α-cristobalite SiO2(101) with 4.9 single silanols per nm², etch step (*O)3Si(OH) + HF(g) + HF(g) → (*O)3SiF + HF(g) + H2O(g) (HF replacing OH, with a second HF as the proton's relay), 1.63 nm² cell
functional: transition-state theory on HSE06-D3(BJ)//r2SCAN+rVV10
remark: r2SCAN+rVV10 missed its lab check on barriers
log10 k (k in s⁻¹) at 25 °C, starting from the adsorbed state: -5.8
log10 k (k in s⁻¹) at 250 °C, starting from the adsorbed state: 1.7
log10 k (k in s⁻¹) at 600 °C, starting from the adsorbed state: 5.6

substitutional Cu at the Al site of the Σ5 (210)[001] symmetric tilt grain boundary in CsCl-type NiAl, Al-site substitution at the site of greatest compression, GB area per solute 0.73 nm²
functional: r2SCAN meta-GGA
remark: not checked against measurements
segregation energy relative to a substitutional site in bulk NiAl (negative = favorable segregation): 0.00 eV

a single Au adatom on bare WC(0001), ending in W
functional: RPBE
remark: the same calculation in r2SCAN+rVV10 missed its lab check on metal adatoms
E_ads (vs. isolated atom, negative = bound): -3.031 eV

ZnTe (F-43m), S on Te's site at the Te core of the 30° Shockley partial, Burgers vector 1/6⟨112⟩, line along ⟨110⟩, glide plane (111), lowest core structure found, one defect per 17.3 Å of line
functional: r2SCAN meta-GGA
remark: this method missed its lab check in Si
E_b to the dislocation (q = 0, E_b > 0 attractive): 0.30 eV

In-Ga-Zn oxide (amorphous, 5:1:3 metal atomic ratio), O atom (of a hydroxyl; neighbours Zn at 2.20 Å (which has 5 O), In at 2.25 Å (6 O), In at 2.32 Å (5 O), In at 2.46 Å (6 O); H at 0.975 Å; 0.98 Å from the defect) at interstitial H (charge +1; as a hydroxyl; nearest metals Zn at 2.6 Å, In at 2.6 Å, In at 2.7 Å, In at 2.7 Å and In at 2.8 Å), 1 eV broadening applied, energy calibrant: measured ZnO peak
functional: r2SCAN with half a core hole
remark: not checked against measurements; a learned potential made the glass
cross section at the 1st of 2 maxima in the O K-edge NEXAFS spectrum: 0.63 Mb
absolute height of the 2nd of 2 peaks in the oxygen K-edge absorption spectrum: 1.56 Mb

the reaction RhH(PF3)4* → RhH(PF3)3* + PF3* on Rh(111) precovered with 5.7 NH per nm², 1.57 nm² cell
functional: rev-vdW-DF2
Rh–P distance in the transition state, breaking bond: 2.79 angstrom
magnitude of the imaginary frequency at the transition state in the rigid-slab approximation: 109 cm^-1
total net Bader charge of the adsorbed species in the TS geometry: -0.83 e
ΔZPE‡ (forward): -0.01 eV

elementary step SiH₃CH₃* → CH₃* + SiH₃* over the Si termination of NiSi₂(111) in the presence of preadsorbed nickel (15.6 atoms/nm²), lateral cell area: 1.15 nm²
functional: RPBE//rev-vdW-DF2
activation energy (E_a) relative to the adsorbed reactant state: 0.91 eV
activation energy of the reverse reaction from the separately adsorbed products: 0.53 eV
transition-state energy relative to the gas-phase reactant: 0.05 eV

anatase TiO2 with 2 La for Ti and 1 W for Ti in 8 formula units, lowest arrangement found, stress-free, space group P1, the ideal anatase cell's axes a ≤ b
functional: DFT-LDA
remark: the same calculation in r2SCAN+rVV10 missed its lab check; the anatase cell is probably only metastable; the anatase cell is partly reconstructed
wavenumber of the soft transverse optical phonon polarised along a: 503 cm^-1
ω_soft (E ∥ b): 174 cm^-1
soft-mode frequency (E ∥ c): 162 cm^-1
relative weight of the soft mode in the phonon part of the permittivity (E ∥ a): 0.14
fractional soft-mode contribution to ε_ion along b: 0.14
soft-mode dielectric strength normalised to the sum over all polar phonons (E ∥ c): 0.16

wet-etch step in which aqueous F⁻ breaks the Ti-O bond of the TiO₂ cluster model Ti(OH)₃-OTi(OH)₃, 1 M etchant, 4 more waters treated explicitly, bond from the metal to the incoming group forms first
functional: PBE0-D3(BJ)/SMD//B3LYP-D4
remark: this method missed its lab check; the metal has fewer neighbors than in many solids, so may react far more easily than its film; the metal may hold too few waters; ωB97M-V's barriers on metals are below measured ones; forms with a further bridge, which can be much lower, were left out
Gibbs free energy of activation ΔG‡ at 25 °C for the greatest climb from the reactants or any previously reached minimum: 42.2 kJ mol⁻¹
per-bond log10 TST rate (rate in s⁻¹) for 1 M etchant at T = 25 °C: 5.4

H-terminated Si(111) (one H per surface Si) after addition of 3.5 HF per nm², recoil ejection of H from the surface, 1.15 nm² slab at 0 K, outermost H launched along the outward normal, 1 bond to substrate Si
functional: r2SCAN molecular dynamics
remark: this method missed its lab check on differences between elements' cohesive energies; from the kinematics of one elastic head-on hit from behind, so not a sputtering threshold
lowest helium ion kinetic energy that can impart the threshold recoil: 6.83 eV
lowest neon ion kinetic energy that can impart the threshold recoil: 24.2 eV
lowest argon ion kinetic energy that can impart the threshold recoil: 45.8 eV
lowest krypton ion kinetic energy that can impart the threshold recoil: 93.5 eV
lowest xenon ion kinetic energy that can impart the threshold recoil: 145 eV
minimum incident electron energy to transfer the threshold recoil energy: 2.02 keV

thermal ALD of CuAl2 on Al-terminated θ-CuAl2(001) from Cu(dmap)2, then AlH(CH3)2, doses: 10 Pa for 2 s then 100 Pa for 10 s, with 5 s purges, dmap: 1-dimethylamino-2-propoxide
functional: a mean-field microkinetic model on optB88-vdW//rev-vdW-DF2 (worse than guessing on published processes)
remark: this model missed its lab check; the precursor already loosens a ligand as it lands; the model has no sink for the precursor's carbon, so any that stays limits growth; saturation is unsure, as dense layers rebuild the surface; the cycles deposit an excess of the co-reactant's metal, off the film's composition, with solid AlN favoured; the co-reactant alone keeps depositing its own metal
net growth per cycle (GPC) of Al at 200 °C: 57 atoms/nm²

AB-type thermal ALD process (A = Ni(CH₂CHCH₂)₂, B = Al(CH₃CH(CH₂)CH₃)3) for Ni₂Al₃ on Al-terminated Ni₂Al₃(101̄1), doses: 10 Pa for 2 s then 100 Pa for 10 s, with 5 s purges
functional: a mean-field microkinetic model on optB88-vdW//rev-vdW-DF2 (worse than guessing on published processes)
remark: this model missed its lab check; growth from the precursor alone may be false; the precursor already loosens a ligand as it lands; the model has no sink for the precursor's carbon, so any that stays limits growth; no growth of Ni2Al3, with solid C favoured; that may be false, as this functional puts deposition too far uphill; the co-reactant alone keeps depositing its own metal; a gap in growth may be false, as a full layer can jam in the model
net growth per cycle (GPC) of Al at 100 °C: 0.00 atoms/nm²
net growth per cycle (GPC) of Ni at 100 °C: 0.00 atoms/nm²
net growth per cycle (GPC) of Al at 200 °C: 0.00 atoms/nm²
net growth per cycle (GPC) of Ni at 200 °C: 0.00 atoms/nm²
net growth per cycle (GPC) of Al at 300 °C: 0.00 atoms/nm²
net growth per cycle (GPC) of Ni at 300 °C: 0.00 atoms/nm²